DFT results

We ran r2SCAN meta-GGA on Ca3Pd4As4 [Pmmm] and found that its resistivity × MFP, worst axis is 34.9 ×10⁻¹⁶ Ω m².
When titanium ruthenium silicide (TiRu6Si5) [Cmmm] is calculated with r2SCAN meta-GGA, the resistivity × MFP, worst axis is 62.3 ×10⁻¹⁶ Ω m².
We ran r2SCAN meta-GGA on palladium gold telluride (Pd8AuTe2) [C2/m] and found that its resistivity × MFP, worst axis is 19.7 ×10⁻¹⁶ Ω m².
We ran r2SCAN meta-GGA on intermetallic Ca2CuIn6Sn2 [P4/mmm] and found that its resistivity × MFP, worst axis is 13.3 ×10⁻¹⁶ Ω m².
We ran r2SCAN meta-GGA on Sc5As2Se [Pnma] and found that its resistivity × MFP, worst axis is 51.8 ×10⁻¹⁶ Ω m².
We ran r2SCAN meta-GGA on intermetallic CaY2Ag2Al7 [R-3m] and found that its resistivity × MFP, worst axis is 28.8 ×10⁻¹⁶ Ω m².
We ran r2SCAN meta-GGA on LuFeC2 [Amm2] and found that its resistivity × MFP, worst axis is 26.4 ×10⁻¹⁶ Ω m² and its transport spin polarisation is 4 %.
We ran r2SCAN meta-GGA on Cu2Si2AsP3 [C2] and found that its resistivity × MFP, worst axis is 19.2 ×10⁻¹⁶ Ω m².
When intermetallic Sr2PdAgAl4 [Amm2] is calculated with r2SCAN meta-GGA, the resistivity × MFP, worst axis is 20.4 ×10⁻¹⁶ Ω m².
We ran r2SCAN meta-GGA on Mg2NiSi2 [C2/m] and found that its resistivity × MFP, worst axis is 22.0 ×10⁻¹⁶ Ω m².
We ran r2SCAN meta-GGA on intermetallic Y4Ni2Ru [C2/m] and found that its resistivity × MFP, worst axis is 25.5 ×10⁻¹⁶ Ω m².
When intermetallic ScHf2Rh [Immm] is calculated with r2SCAN meta-GGA, the resistivity × MFP, worst axis is 20.2 ×10⁻¹⁶ Ω m².